Zr4GaSiC2 (P-6m2), +2.4% biaxial strain in the (10-10) plane | r²SCAN | lattice constant c 14.14 Å | D_calc 5.879 g/cm³ | mean nearest-neighbour (NN) spacing 2.459 Å | smallest first-neighbour distance of zirconium 2.283 Å | longest Zr–X distance (X = first-shell neighbor) 2.347 Å | ε⊥ (normal to the (10-10) plane) -1.368 %